Crystal, Functional, Result
Fe(110) bonded to BeO(10−10) (wurtzite type), r2SCAN+rVV10, equilibrium interfacial distance d_0 2.16 Å
double-layer Ti2AsTe2, r2SCAN+rVV10, normal stiffness per unit area 49.0 GPa/nm; shear stiffness 17.6 GPa/nm; vertical gap between the layers' outermost atomic centres 3.35 Å